Compound  Case  Method  Remark  log10 of the ZPE-corrected reverse rate constant in s⁻¹ at 125 °C  log10 of the ZPE-corrected reverse rate constant in s⁻¹ at 400 °C
N vacancy near the interface of Si3N4 on polar Al0.25Ga0.75N surfaces  5.3 Å into the amorphous Si3N4 from interface 2, the N face, (000-1), of Al0.25Ga0.75N against Si3N4, total charge +2, reaction: H in the N vacancy → the vacancy + H on a nearby anion  r2SCAN + transition-state theory with a kT/h prefactor  one path at one site in one model; a route with other bond changes is lower; the products have a lower arrangement; not checked against measurements  -1.0  4.9
dangling bond on a silicon atom with two Si and one O nearest neighbors, in the vicinity of the HfSiO4/Si(001) interface  0.6 Å into the Si from interface 2, the lower (001) face of Si against HfSiO4, total charge 0, reaction: Si-H + HF → Si-F + H2  HISS + transition-state theory with a kT/h prefactor  one path at one site in one model; an end point may not be fully relaxed; more than one step, with one saddle converged; HSE06 and r2SCAN have different tops; not checked against measurements  -10.2  -0.5
threefold-coordinated Si atom with one dangling bond and three O neighbours, near the interface between SiO2 and Si(001)  3.1 Å into the amorphous SiO2 from interface 1, total charge 0, reaction: Si• + HF → Si-F + H  RPBE + transition-state theory with a kT/h prefactor  one path at one site in one model; the products have a lower arrangement; not checked against measurements  -5.8  2.1
dangling bond on a germanium atom with two Ge and one O nearest neighbors, in the vicinity of the SiO2/Ge(001) interface  0.6 Å into the Ge from interface 1, total charge 0, reaction: Ge• + NH3 → Ge-NH2 + H  LC-ωPBE + transition-state theory with a kT/h prefactor  one path at one site in one model; the bonds that change differ from those named; the released atom ends up bonded, not free; not checked against measurements  8.6  10.6
vacant N site close to the coherent, pseudomorphic Al0.25Ga0.75N/GaN(0001) interface  6.0 Å into the Al0.25Ga0.75N from interface 1, the Ga face, (0001), of GaN against Al0.25Ga0.75N, total charge +1, reaction: the N vacancy + H2 → 2 H on its cations  HSE06 + transition-state theory with a kT/h prefactor  one path at one site in one model; the H2 is bound to the site; not checked against measurements  -9.7  -0.2
dangling bond on a silicon atom with two Si and one O nearest neighbors, in the vicinity of the HfO2/Si(001) interface  0.4 Å into the Si from interface 1, the upper (001) face of Si against HfO2, total charge 0, reaction: Si-H + H′2 → Si-H′ + HH′  r2SCAN+rVV10 + transition-state theory with a kT/h prefactor  one path at one site in one model; the products have a lower arrangement; the same calculation in HSE06 missed its lab check  -10.6  -0.7
As_2O≡Ga• defect near the interface of Al2O3 on cation-ended In0.5Ga0.5As(001)  0.5 Å into the In0.5Ga0.5As from interface 2, the lower cation-terminated (001) face of In0.5Ga0.5As against Al2O3, total charge 0, reaction: among the atoms of Ga-H + H′2, a step that breaks In-H and H-H and forms Ga-H, In-O and H-H  RPBE + transition-state theory with a kT/h prefactor  one path at one site in one model; a more direct path may be much lower; not checked against measurements  5.5  8.8
threefold As with two Ga and one As neighbour, carrying a dangling bond, near the interface of Al2O3 on As-terminated GaAs(001)  1.6 Å into the GaAs from interface 2, the lower As-terminated (001) face of GaAs against Al2O3, total charge 0, reaction: As-H + H2O → As-OH + H2  RPBE + transition-state theory with a kT/h prefactor  one path at one site in one model; a route with other bond changes is lower; an end point may not be fully relaxed; more than one step, with one saddle converged; a lower spin state wasn't relaxed; not checked against measurements  -12.8  -2.0
dangling orbital on indium coordinated by two P and one O in the vicinity of the interface that Al2O3 forms with the In-terminated (001) surface of InP  0.4 Å into the InP from interface 2, the lower cation-terminated (001) face of InP against Al2O3, total charge 0, reaction: In-H + H′2 → In-H′ + HH′  HSE06 + transition-state theory with a kT/h prefactor  one path at one site in one model; the products have a lower arrangement; not checked against measurements  7.3  9.9
unbroken Al-O bond near the interface between amorphous Al2O3 and SnO(001)  0.4 Å into the amorphous Al2O3 from interface 1, total charge 0, reaction: Al-O + H2 → Al-H + H-O  HSE06+D3(BJ) + transition-state theory with a kT/h prefactor  one path at one site in one model; an end point may not be fully relaxed; may include a change elsewhere in the stack; the products have a lower arrangement; not checked against measurements  9.2  10.9
near-interface V_O at Ge(001)/GeO2, interface model 2  1.5 Å into the Ge from interface 1, total charge 0, reaction: Ge-Ge + H2O → Ge-OH + H-Ge  HSE06 + transition-state theory with a kT/h prefactor  one path at one site in one model; the products have a lower arrangement; not checked against measurements  5.4  8.7
threefold-coordinated C adatom atop a second-layer C, bonded to three Si and carrying a dangling bond, near the SiO2/4H-SiC interface on the polar faces  0.5 Å into the amorphous SiO2 from interface 1, the Si face, (0001), of 4H-SiC against SiO2, total charge 0, reaction: among the atoms of C• + H2O, a step that breaks Si-C and O-H and forms C-H  HISS + transition-state theory with a kT/h prefactor  one path at one site in one model; a more direct path may be much lower; not checked against measurements  -32.0  -13.4